Simulation summary

At the the study of a defect in DD-RSH-CAM (in r2SCAN+rVV10's lattice) level, the point defect v<sub>O</sub> in TeSO<sub>5</sub> (P-1, #2) shows a defect's deepest level by DD-RSH-CAM, from the nearer band edge of 3.12 eV and an anion vacancy's donor level below the conduction-band bottom, by DD-RSH-CAM of 3.12 eV.

At the the study of a defect in DD-RSH-CAM (with r2SCAN+rVV10's lattice and size correction) level, the point defect v<sub>Se</sub> in ZnErRbSe<sub>3</sub> (Cmcm, #63) (remark: 4f levels left out) shows a defect's deepest level by DD-RSH-CAM, from the nearer band edge of 1.75 eV and an anion vacancy's donor level below the conduction-band bottom, by DD-RSH-CAM of 1.92 eV.

At the a hydrogen-like model (on r2SCAN+rVV10's band mass) level, interstitial H in Li2Sn3O7 (C2) (remark: a hydrogen-like estimate) shows a defect's deepest level by DD-RSH-CAM, from the nearer band edge of 0.04 eV and an interstitial hydrogen's donor level below the conduction-band bottom, by DD-RSH-CAM of 0.04 eV.